Computed values

formula & system & theory & remark & pseudocubic lattice parameter, shortest axis [Å] & intermediate edge length of the pseudocubic cell [Å] & longest pseudocubic axis [Å] \\
\hline
polar Pca2₁ ZrO2 containing In on 6.25% of cation sites together with compensating O-site vacancies on 1.56% of O sites & εxx = εyy = -2% referred to the polar phase's (111) plane, this phase's own lowest-energy orientation, one SQS realization, Zr30In2O63 & PBEsol & not checked against measurements & 5.034 & 5.053 & 5.220 \\
antipolar orthorhombic Pbca HfO2 with a lutetium cation fraction of 6.25% and a compensating oxygen-vacancy concentration of 1.56% of O sites & εxx = εyy = -2% referred to the polar phase's (001) plane, this phase's own lowest-energy orientation, one SQS realization, Hf30Lu2O63 & LDA & not checked against measurements & 4.888 & 5.085 & 5.194 \\